When Be6GeO8 (I-42m) is calculated with r²SCAN, the magnetic moment is 0.00 μB/atom. When CaZnBi2 (I4/mmm) is calculated with r2SCAN+rVV10, the magnetic moment is 0.00 μB/atom.